r2SCAN ΔSCF on r2SCAN+rVV10 geometries run on hydroxyl-terminated hexagonal La2O3(0001) with a surface OH density of 10.0 nm⁻², Cl atom (in Cl3Ti; bonded to Ti) of the adsorbed product of the step O-H* + TiCl4 → O-TiCl3* + HCl, coverage 0.83 per nm² (remark: not checked against measurements; one of several forms of this termination; the surface is metastable, as it has a lower form; the product may have lower forms) finished: initial-state part of the Cl 2p3/2 shift (relative to Cl bonded to Ti in gaseous TiCl4) = -3.47 eV
r2SCAN ΔSCF on r2SCAN+rVV10 geometries run on hydroxylated wz-ZnO(0001) (5.6 μ-OH nm⁻²), Cl atom (bonded to Cl, and to O of the surface) of intact adsorbed Cl2, coverage 0.92 per nm² (remark: not checked against measurements; the slab has an unscreened polarization field; partly dissociated, with a bond stretched by over 18%; at best metastable, as a reacted form is lower; a bond of the surface opens) finished: initial-state part of the Cl 2p3/2 shift (relative to Cl bonded to Cl in gaseous Cl2) = -1.38 eV